DFT results

compound, symmetry, case, theory, result
VSnSe4, -, "S substituting for Se (next to 2 Sn and 1 V) in a sheet, 6.25% S", r2SCAN, density of states N(E) averaged over approximately EF ± 0.4 eV 0.375 states/eV per atom; spin polarization near the Fermi level 54.09 %; net spin magnetization integrated over the cell 4.516 μB; largest local magnetic moment (spin contribution) 1.389 μB
La2Co2GeSi, P4mm, -, HSE06, density of states N(E) averaged over approximately EF ± 0.4 eV 0.524 states/eV per atom; spin polarization near the Fermi level -11.05 %; largest local magnetic moment (spin contribution) 0.933 μB
tetragonal Al5 Hf1 Ni1, No. 123, "zirconium replacing hafnium (ZrHf), sublattice concentration 1/4", HISS, density of states N(E) averaged over approximately EF ± 0.4 eV 0.280 states/eV per atom
L10 VIr, -, "magnesium replacing vanadium (Mg_{V}), sublattice concentration 1/16", PBEsol, density of states N(E) averaged over approximately EF ± 0.4 eV 1.037 states/eV per atom